DFT results

formula  space group  case  theory  remark  result
Ir  #225  (111)[11-2] shear at a constant hydrostatic pressure of 8 GPa, other stress components relaxed, stress and strain relative to the hydrostatic state  DFT (r2SCAN)  past the first instability in r2SCAN  d(Ir–Ir) (most elongated Ir–Ir bond, shear strain γ = 12.2%) 2.875 Å; d(Ir–Ir) (most elongated Ir–Ir bond, shear strain γ = 14%) 2.905 Å; d(Ir–Ir) (most elongated Ir–Ir bond, shear strain γ = 15.2%) 2.928 Å; d(Ir–Ir) (most elongated Ir–Ir bond, shear strain γ = 17.5%) 2.970 Å; d(Ir–Ir) (most elongated Ir–Ir bond, shear strain γ = 21%) 3.041 Å
amorphous SiO2 with 4.1 OH/nm²  -  reaction [C5H13O2Si]* + Ru(tmm)(CO)3 → [C5H13O2Si]Ru(tmm)(CO)2* + CO (Ru(tmm)(CO)3 = tricarbonyl(trimethylenemethane)ruthenium) at a full inhibitor layer of trimethoxy(propyl)silane (bound by Si(nPr)(OMe)3 + H* → SiC5H13O2* + CH4O; 2.8 per nm²), less one molecule per cell,, 1.45 nm² slab cell, gas phase at 10 Pa  transition-state theory on ωB97M-V//r2SCAN+rVV10  not checked against measurements; an unconfirmed saddle; one patch of a glass that a learned potential made; the slab has a lower form; with estimated vibrations  log₁₀ of the net reaction rate per surface site (s⁻¹) at 150 °C, side reactions ignored -15.4; log₁₀ of the net reaction rate per surface site (s⁻¹) at 250 °C, side reactions ignored -12.8; log₁₀ of the net reaction rate per surface site (s⁻¹) at 350 °C, side reactions ignored -11.0
BH3* + Cl* -> BH2* + HCl* on Mo (321)  -  -  harmonic transition-state theory on RPBE//rev-vdW-DF2  the barrier may be too low, as DFT didn't follow the whole path  log10 of the forward rate constant in s⁻¹ at 200 °C, per site at unit coverages -14.1; log10 of the forward rate constant in s⁻¹ at 300 °C, per site at unit coverages -9.0; log10 of the forward rate constant in s⁻¹ at 400 °C, per site at unit coverages -5.4; log10 of the site-normalized backward rate constant in s⁻¹ at unit coverages, 300 °C 8.2
CHNH2* -> CHNH* + H* on γ-TiAl(110) with Al termination  -  -  harmonic transition-state theory on r2SCAN+rVV10//rev-vdW-DF2  the same calculation in rev-vdW-DF2 missed its lab check on barriers; the slab's lower magnetic state isn't used  lg(k_fwd/s⁻¹) at 200 °C 3.3; lg(k_fwd/s⁻¹) at 300 °C 5.0; lg(k_fwd/s⁻¹) at 400 °C 6.2; log10 of the site-normalized backward rate constant in s⁻¹ at unit coverages, 300 °C -1.6
layered hexagonal (held flat) AlN with Lu on 33.3% of the cation sites  -  clamped to the wurtzite phase's (0001) plane at -2% biaxial strain, one quasi-random Al32Lu16N48 cell  DFT (LDA)  not checked against measurements  unit-cell parameter a 3.224 Å; lattice parameter c 4.736 Å
bare Ru(0001) slab  -  reaction Hf(OtBu)4 → C16H35HfO4* + H* (by C-H scission; Hf(OtBu)4 = tetrakis(tert-butoxo)hafnium) at a full inhibitor layer of (dimethylamino)trimethylsilane (bound by SiMe3(NMe2) → SiC5H14N* + ½ H2; 1.9 per nm²), 1.57 nm² slab cell, gas phase at 10 Pa  transition-state theory on rev-vdW-DF2//r2SCAN+rVV10  not checked against measurements; an unconfirmed saddle; assumes that the H is carried off; the inhibitors move aside, over an unknown barrier; with estimated vibrations  log₁₀ of the net reaction rate per surface site (s⁻¹) at 150 °C, side reactions ignored -12.5; log₁₀ of the net reaction rate per surface site (s⁻¹) at 250 °C, side reactions ignored -11.2; log₁₀ of the net reaction rate per surface site (s⁻¹) at 350 °C, side reactions ignored -10.3
C  #227  complex of interstitial carbon and a hydrogen interstitial defect, charge +1, Cs symmetry, local vibrational mode: the 2nd highest of 6 found about its light atoms  DFT (r2SCAN)  -  harm. freq. 1887 1/cm; harmonic vibrational frequency of the deuterated defect (H → D) 1862 1/cm; harmonic LVM frequency (defect carbon as ¹³C instead of ¹²C) 1875 1/cm; harmonic LVM frequency ω with ¹³C instead of ¹²C at one neighbour 1.30 Å from the defect C atom 1868 1/cm
amorphous phase of In-Ga-Zn-O with 1:1:4 cation stoichiometry  -  O atom (bonded to 1 In and 3 Zn; 3.49 Å from the defect) at interstitial H (charge -1; as a hydroxyl; nearest metals In at 2.4 Å, Zn at 2.5 Å, In at 2.6 Å, Zn at 2.6 Å and Ga at 3.5 Å)  DFT (r2SCAN)  not checked against measurements; a learned potential made the glass; it may ionize in a larger cell; metals trap two of the electrons, and in HSE06 such forms are almost never as stable as charge +1; without the cell's charged background, about 0.2 eV higher per unit of positive charge; with the core hole its sign may differ  O 1s BE shift (initial state only) vs. mean O BE of the defect-free film -0.46 eV; initial-state O 1s core-level shift (CLS) from the same atom's binding energy in the pristine structure -0.27 eV
AlN(10-10) slab with a single H adsorbed on every top-layer N and a single NH2 on every top-layer Al  -  band of the wag of NH2 bonded to Al (one mode per cell) at the reacting site after the step N-H* + HfCl4 → N-HfCl3* + HCl, computational cell 0.9 nm² in area  DFT-PBEsol  not checked against measurements; the product may have lower forms; less sure, as it couples to atoms that were held  IR band intensity per simulation cell (electric field along the surface normal) 4.2 km/mol
dissociation of adsorbed BN into adsorbed B and N on Si-terminated NiSi2(111)  -  -  rev-vdW-DF2  not checked against measurements  energy change of the surface reaction, each species adsorbed on its own 2.01 eV
PtAl  #198  -  DFT (r2SCAN)  not checked against measurements  area-normalized bulk ballistic conductance G_bal/A along [010] at 300 K 0.202 ×10¹⁵ S/m²
low-density amorphous InGaZnO4 (5.24 g/cm³)  -  Ga atom (bonded to 3 O and 1 H; to 4 O without the defect; 1.58 Å from the defect) at an O vacancy holding one H (charge +1; as H on metal; the missing O was bonded to 1 Ga and 2 Zn; nearest metals Ga at 1.6 Å, Zn at 2.0 Å, Zn at 2.1 Å, Zn at 3.4 Å and Ga at 3.6 Å)  DFT (r2SCAN)  not checked against measurements; a learned potential made the glass; without the cell's charged background, about 0.2 eV higher per unit of positive charge; with the core hole its sign may differ  Ga 1s BE shift (initial state only) vs. mean Ga BE of the defect-free film -0.04 eV; initial-state Ga 1s core-level shift (CLS) from the same atom's binding energy in the pristine structure 0.70 eV
RuAl  #221  uniaxial strain ⊥ (110), zero transverse strain  DFT (r2SCAN)  run without spin, though a magnetic state lies lower at the highest stress  interatomic distance of the most elongated Ru-Al neighbor pair at 0% strain in tension 2.582 Å; interatomic distance of the most elongated Ru-Al neighbor pair at 1.2% strain in tension 2.602 Å; interatomic distance of the most elongated Ru-Al neighbor pair at 3% strain in tension 2.633 Å; interatomic distance of the most elongated Ru-Al neighbor pair at 6% strain in tension 2.686 Å; interatomic distance of the most elongated Ru-Al neighbor pair at 9% strain in tension 2.739 Å; interatomic distance of the most elongated Ru-Al neighbor pair at 12% strain in tension 2.792 Å
amorphous Al2O3 with 7.2 OH/nm²  -  tricarbonyl(trimethylenemethane)ruthenium adsorbed on a full inhibitor layer of aniline (bound by aniline + OH* → C6H6N* + H2O; 4.5 per nm²), 1.11 nm² of surface per supercell  r2SCAN+rVV10  not checked against measurements; one patch of a glass that a learned potential made; the slab has a lower form  energy change on adsorption of the intact molecule (negative if bound) -0.47 eV
the gas-phase dissociation GeMeBr3⁺ → GeBr3⁺ + CH3  -  -  ωB97M-V//ωB97X-D3(BJ)  not checked against measurements  ΔE_diss(0 K) 1.39 eV
β-Si3N4(0001) surface bearing 6.0 NH2 and 6.0 NH per nm², with adsorbed CH2F2  -  associative (non-dissociative) adsorption at 0.67 nm⁻²  RPBE-D3//r2SCAN+rVV10  not checked against measurements  adsorption energy, negative when adsorption is favourable -0.33 eV
amorphous In-Ga oxide (In:Ga = 3:1)  -  O atom (bonded to 3 In at 2.03 to 2.13 Å), defect-free, quenched sample 3  DFT (r2SCAN)  such values missed their lab check; a learned potential made the glass  ¹⁷O quadrupolar coupling constant C_Q 4.58 MHz; EFG asymmetry parameter η 0.35
Co⁺ production in the gas phase through e⁻ + CoH → Co⁺ + H + 2e⁻  -  -  PBE0-D3(BJ)//ωB97X-D3(BJ)  not checked against measurements; the double hybrid and the other functionals disagree  thermodynamic energy threshold E_thr at 0 K 10.12 eV
SrPd2Si2  #139  structure optimized with r2SCAN  PBEsol + Boltzmann transport with a constant mean free path  the same calculation in r2SCAN missed its lab check  apparent carrier conc. n_Hall at 295 K (from magnitude of avg. RH) 17.3 ×10²² cm⁻³; 295 K Hall mobility per nm of MFP 0.329 cm²/(V s)
K/1H-TaS2 monolayer with one upper-face S monovacancy (one K atom, no substrate)  -  -  r2SCAN+rVV10 on rev-vdW-DF2 geometries  this method missed its lab check; noisy, as this method makes the sheet falsely magnetic  energy of the transition state for crossing the sheet, with the free atom as zero 3.58 eV; ETS for penetration vs. adatom on the pristine sheet 7.09 eV
gas-phase reaction ReO3F⁻ → ReO2F⁻ + O  -  -  ωB97M-V//ωB97X-D3(BJ)  not checked against measurements  ΔE_diss(0 K) 5.35 eV
Ti vacancy in a stack of monoclinic HfO2(001) between Ti3AlC(001) electrodes  -  in the terminating plane of the electrode at interface 1, site with 4 Al, 1 C and 1 O bonded neighbors, sheet density 7.5×10¹³ cm⁻²  DFT (r2SCAN)  one site in one model; includes another atom's leaving its site  min. O-Al dist. across vacancy 1.90 Å
TaP  #109  freestanding NW (wire axis ∥ [100], D = 0.98 nm), 16 atoms/cell, cell formula Ta8P8  DFT (r2SCAN)  not checked against measurements; magnetic here, unlike the bulk, perhaps spuriously  formation energy per atom relative to the parent bulk crystal at 0 K 0.978 eV per atom; effective surface energy γ_eff at 0 K (excess energy per nominal area) 2.44 J m-2
SOCl2 adsorbed on Si(100)-(2×1), with one OH and one H on each dimer, and every OH on the same side of the row  -  coverage 0.85 per nm², reacted: split into SCl2 (unbound) and O (on Si), 1 S-O bond opened  HSE06-D3//r2SCAN+rVV10  not checked against measurements; other products may be lower  reactive adsorption energy relative to the gas-phase molecule (negative = exothermic) -2.84 eV